Formula & Symmetry & Case & Functional & Remark & Result \\
\hline
a-InGaZnO$_4$ obtained at a quenching rate of 270 K ps⁻¹ & - & O atom (neighbours Ga at 1.91 Å (which has 4 O), Zn at 1.94 Å (3 O), Zn at 2.02 Å (3 O), Zn at 2.21 Å (6 O); 3.03 Å from the defect) at an O vacancy (charge 0; the missing O was bonded to 1 In, 1 Ga and 2 Zn; nearest metals Ga at 1.5 Å, In at 1.9 Å, Zn at 2.2 Å, Zn at 2.5 Å and In at 3.5 Å) & DFT (r2SCAN) & not checked against measurements; a learned potential made the glass; with the core hole its sign may differ & initial-state O 1s binding-energy shift (relative to its element's mean in the defect-free film) 0.53 eV; initial-state O 1s binding-energy shift (relative to the same atom without the defect) 0.29 eV \\
Cl$_2$ adsorbed on OH-terminated amorphous HfO$_2$ (6.7 OH nm⁻²) & - & coverage 0.84 per nm², intact & HSE06-D3//r²SCAN+rVV10 & not checked against measurements; one small patch, and a learned potential made the glass & adsorption energy (negative if bound) -0.59 eV \\
gaseous TiBr4 & - & name: titanium tetrabromide & CCSD(T)//ωB97X-D3(BJ) & not checked against measurements & adiabatic ionization energy 10.38 eV \\
the aqueous cleavage of the B-O bond of B(OH)2-OSi(OH)3 (a cluster model of borosilicate glass) by water (helped by acetic acid) & - & 3 further explicit waters, etchant at 1 mol/L, associative path & ωB97M-V/SMD//B3LYP-D4 & this method missed its lab check & gas-phase electronic part of the Gibbs energy barrier at 25 °C -30.9 kJ/mol; continuum solvation part of the Gibbs energy barrier at 25 °C 9.1 kJ/mol; zero-point part of the Gibbs energy barrier at 25 °C 8.8 kJ/mol; thermal enthalpy part of the Gibbs energy barrier at 25 °C -4.0 kJ/mol; entropic (-TΔS) part of the Gibbs energy barrier at 25 °C 63.7 kJ/mol \\
Ta/N co-substituted polar orthorhombic ZrO$_2$, Ta at 3.12% of the cation sublattice and N at 1.56% of the anion sublattice & - & stress-free, one quasi-random Zr31TaO63N cell & hybrid DFT (HSE06) & - & mean static permittivity (at fixed strain) 25.1; static permittivity along the long axis a (at fixed strain) 21.1; static permittivity along b (at fixed strain) 27.1; static permittivity along the polar axis c (at fixed strain) 27.3 \\
amorphous InGaZnO_x (In/Ga/Zn molar ratio 1/2/1) & - & H atom (neighbours Zn at 1.71 Å (which has 3 O), Zn at 1.71 Å (3 O); nearest O at 2.83 and 2.86 Å) at an O vacancy holding two H (charge +2; as one H on metal and a hydroxyl; the missing O was bonded to 1 Ga and 3 Zn; nearest metals Zn at 1.8 Å, Zn at 1.9 Å, Zn at 2.1 Å, Ga at 2.4 Å and In at 3.4 Å) & DFT (r2SCAN) & such values missed their lab check, which had only other elements; a learned potential made the glass & quadrupole coupling C_Q of ²H 0.046 MHz; field-gradient asymmetry η 0.75 \\
the gas-phase dissociative electron attachment e⁻ + SiMe3(Me-amd) → SiMe3⁻ + Me-amd & - & Me-amd: N,N'-dimethylacetamidinato & B2GP-PLYP-D3(BJ)//ωB97X-D3(BJ) & not checked against measurements & thermochemical threshold energy at 0 K 3.42 eV \\
gaseous SnCl2(NH3)⁻ & - & doublet, in loosely held pieces, anion of: amminedichlorotin & ωB97X-D3(BJ) & - & zero-point energy 1.032 eV; lowest harmonic wavenumber 35 cm-1; highest harmonic wavenumber 3589 cm-1 \\
amorphous InGaZnO_x (In/Ga/Zn molar ratio 4/2/3) & - & In atom (bonded to 5 O at 2.08 to 2.23 Å), defect-free, quenched sample 2 & LAK on r²SCAN geometries & such values missed their lab check, which had only other elements; a learned potential made the glass & quadrupole coupling C_Q of ¹¹⁵In -91 MHz \\
hydrogenated amorphous silicon nitride (SiN:H) with 20% H (modelled as Si44N62H26) & - & reaction Si-H + NH3 → Si-NH2 + H2 of one molecule with one Si-H bond, at the bond with the lowest transition state found & PBE0-D3(BJ) on r²SCAN+rVV10 geometries & barely checked against measurements; the glass is a bond-switching model; probably about 0.2 eV too low, to judge by coupled cluster on molecules & activation barrier (from the molecule's lowest state beside the bond) 1.45 eV \\
α-cristobalite SiO$_2$(101) with 4.9 Q3 silanols (single Si-OH) per nm² & - & reaction O-SiMe3* + NH3 → O-H* + SiMe3(NH2) (inhibitor's displacement; following O-H* + SiMe3(NMe2) → O-SiMe3* + HNMe2; the grafted Si is bonded to one O of the surface), 1.63 nm² cell & transition-state theory on r²SCAN+rVV10 & not checked against measurements; a higher saddle may lie on the way & log10 of the rate constant of crossing the barrier in s⁻¹ (from the adsorbed state, 300 °C) -3.6; log10 of the rate constant of crossing the barrier in s⁻¹ (from the adsorbed state, 400 °C) -1.3 \\
bixbyite In$_2$O$_3$ & - & defect pair of a N dopant on an O site and a N dopant on an O site (NO–NO), charge +1, spin 1/2, about C2 symmetry, nucleus: O with 4 In at 2.11 to 2.24 Å, 2.92 Å from the atom with the most spin, mean of 2 alike & r²SCAN on HSE06 geometries & - & quadrupole coupling eQVzz/h of ¹⁷O 0.99 MHz; net spin on the atom (in its Voronoi cell) 0.006 electrons \\
a 6-atom Mo cluster on bare RuO2(110) & - & unreacted with the surface & DFT-PBEsol & the same calculation in r2SCAN+rVV10 missed its lab check; a larger cell may hold a lower, longer shape; rests on an intact structure that is metastable against reacting with the surface; the slab's magnetism may be an artefact; the flat form may be barely stable, or a saddle; the heaped form may be barely stable, or a saddle; the flat form isn't level & energy of the heaped or upright form less the flat-lying form 0.09 eV \\
MoOI adspecies on the Si termination of Mo$_3$Si(110) & - & - & rev-vdW-DF2 & - & zero-point energy change on adsorption 0.03 eV; net Bader charge on the adsorbate -1.11 e; work function change on adsorption (one adsorbate per 1.35 nm²) 0.05 eV; highest harmonic wavenumber of the adsorbate 485 cm-1 \\
diamond cubic Si & Fd-3m & Sb on Si's site next to interstitial Cl, net spin 1 μB at charge +1 and 0 μB at charge 0, in a metastable form at charge 0 & DD-r²SCAN & one charge is never the lowest (negative U); the pair isn't bound at some charges; one vibration describes it poorly; such values missed their lab check & Huang Rhys factor (charge +1, from the geometry of charge 0) 20; effective phonon energy (charge +1, along the +1/0 configuration coordinate) 14 meV; Huang Rhys factor (charge 0, from the geometry of charge +1) 17; effective phonon energy (charge 0, along the +1/0 configuration coordinate) 14 meV; emission width at 0 K (electron capture at charge +1) 0.03 eV; emission width at 0 K (hole capture at charge 0) 0.07 eV \\
breakdown of AlH(CH$_3$)Cl already adsorbed on Al/Sc-terminated Al$_3$Sc(111) into AlHCl* and CH$_3$* & - & - & harmonic transition-state theory on RPBE//rev-vdW-DF2 & - & log10 of the forward rate constant in s⁻¹ (200 °C) 4.5; log10 of the forward rate constant in s⁻¹ (300 °C) 5.9; log10 of the forward rate constant in s⁻¹ (400 °C) 6.9; log10 of the backward rate constant in s⁻¹ (300 °C, per site at unit coverages) 7.8; log10 of the reaction probability per collision from the gas (300 °C) -2.9 \\
reaction TaCl$_5$* + AlH$_3$* → AlH$_3$Cl* + TaCl$_4$* on the Al-terminated Al$_3$Ta(110) surface & - & - & RPBE//rev-vdW-DF2 & this method puts whole depositions too far uphill; the program warned about an electronic state & reaction energy (each species adsorbed separately) -0.85 eV \\
a free-standing (011) film of 8 cation layers cut from polar orthorhombic (Pca21) Hf0.5Zr0.5O2 & - & polar axis c, Hf and Zr in alternate planes, at +3% biaxial strain, with 1 × (OH⁻ added on the positive face and H⁺ added on the negative face) per 40 Å² cell & r²SCAN+rVV10 & the same calculation in HSE06 missed its lab check; sensitive to the arrangement of H; the k-mesh can miss a band edge & ionisation energy (from the bulk band edge, polarization's positive face) 7.53 eV; ionisation energy (from the bulk band edge, polarization's negative face) 5.76 eV \\
pristine wurtzite ZnO(10$\bar{1}$0) & - & ligand transfer O* + TiF4 → O-TiF3* + F*, which hands F to a top Zn atom (originally bonded to 3 O), 1.34 nm² cell & HSE06-D3(BJ)//r²SCAN+rVV10 & not checked against measurements & adsorption energy before reaction (negative if bound) -2.31 eV \\
CuAu-I ordered InGaAs2 & P-4m2 & Mn on Ga's site, an ordered alloy, in its lowest form at each charge & DFT (r2SCAN) & not checked against measurements & relaxation volume (charge -1, Fermi level at the valence band top) 3.1 Å³; relaxation volume (charge -1, Fermi level at the conduction band bottom) -12.3 Å³; slope of the formation energy with tensile biaxial strain in the (001) plane (charge -1, Fermi level at the valence band top) 4 meV/%; slope of the formation energy with tensile strain under uniaxial stress along [100] of the tetragonal cell (charge -1, Fermi level at the valence band top) 2 meV/% \\
gaseous W(PH3) & - & name: (phosphine)tungsten & ωB97X-D3(BJ) & a ground state's spin is unsure; the neutral has a lower form & W-P distance 2.405 Å \\
Si2N• center near the Si$_3$N$_4$/Si(001) interface & - & 1.6 Å into the amorphous Si3N4 from interface 2, total charge 0, reaction: N• + H2 → N-H + H & r²SCAN+rVV10 & one path at one site in one model; the bonds that change differ from those named; the released atom ends up bonded, not free; a carrier stays in the bands, so the reacting atoms have another charge; not checked against measurements & forward barrier 0.20 eV; reverse barrier 0.57 eV; reaction energy (final less initial state) -0.37 eV \\
amorphous InGaZnO_x (In/Ga/Zn molar ratio 1/1/4) & - & metal with a share of the trapped electrons at interstitial H (charge -1; with two electrons trapped on metals) & r²SCAN ΔSCF & not checked against measurements; a learned potential made the glass; most sites may ionize in a larger cell; some sites include a lasting rearrangement of the glass; most sites are probably less stable than at charge +1 & scatter (1σ) of the core-level Zn 2p binding-energy shift (over 9 sites where that is Zn) 0.24 eV \\
gas-phase ion-pair formation e⁻ + HfF4(PMe3) → HfF3(PMe3)⁺ + F⁻ + e⁻ & - & - & ωB97M-V//ωB97X-D3(BJ) & not checked against measurements & thermochemical threshold energy at 0 K 8.93 eV \\
bare W(110) slab & - & reaction [S]* + HfCp2Me2 → Me* + [S]Hf(C5H5)2Me* (HfCp2Me2 = bis(cyclopentadienyl)dimethylhafnium) at a full inhibitor layer of butanethiol (bound by BuSH → C4H9* + S* + ½ H2; 2.7 per nm²), 1.48 nm² cell & r²SCAN+rVV10 & not checked against measurements; the separated products may be too high & reaction energy (from the separated reactants to the separated products) 3.70 eV \\
propene adsorbed on hydroxylated α-Al2O3(0001), with 15.3 bridging OH per nm² & - & coverage 0.73 per nm², intact & r²SCAN+rVV10 & not checked against measurements & adsorption energy (negative if bound) -0.40 eV \\
substitution of Si by P at the coincidence interface formed by the Si-terminated (111) surface of CoSi$_2$ and the Ta-terminated (0001) surface of WC-type TaN & - & one solute atom per 0.86 nm², matched at 7:12 surface cells, rotated by 10.9°, TaN strained by -2.2% and -2.2% & RPBE & the same calculation in r2SCAN missed its lab check; an idealized interface, with no sites tried inside the TaN; the conductor would break within itself first & Rice-Wang change in the work of separation per solute atom (negative if embrittling) (solute on the TaN fracture surface) -0.68 eV \\
wurtzite AlN alloyed with Be and Ge at 8.33% and 8.33% of the cation sites, respectively & - & stress-free, one quasi-random Al40Be4Ge4N48 cell & DFT (LDA) & the same calculation in r2SCAN+rVV10 missed its lab check & optical permittivity perpendicular to c 4.61; optical permittivity along c 4.86 \\
AlH3(NMe3) adsorbed on bare Mo(110) & - & coverage 0.89 per nm², intact & rev-vdW-DF2 & the same calculation in r2SCAN+rVV10 missed its lab check; at best metastable, as a reacted form is lower in r2SCAN+rVV10 & adsorption energy (negative if bound) -3.55 eV \\
Ca$_2$Ge$_2$Sn & P4/mbm & r2SCAN structure & r²SCAN + Boltzmann transport with a constant relaxation time & this method missed its lab check on Hall coefficients for a constant mean free path & ordinary weak-field Hall coefficient at 295 K (negative if electron-like) (field along a) -0.681 ×10⁻¹⁰ m³/C; ordinary weak-field Hall coefficient at 295 K (negative if electron-like) (field along c) 5.37 ×10⁻¹⁰ m³/C; ordinary weak-field Hall coefficient at 295 K (negative if electron-like) (averaged over directions) 1.34 ×10⁻¹⁰ m³/C \\
gas-phase reaction GeCl4(NH2Me) → GeCl4 + MeNH2 & - & - & PBE0-D3(BJ) & not checked against measurements & bond dissociation enthalpy at 298 K 33.9 kJ/mol; reaction entropy at 298 K and 1 bar 152 J/(mol K) \\
gaseous Fe(hfac)2 & - & hfac: hexafluoroacetylacetonato & r²SCAN-D4//PBE0-D3(BJ) & - & energy of the triplet relative to the quintet 47.2 kJ/mol \\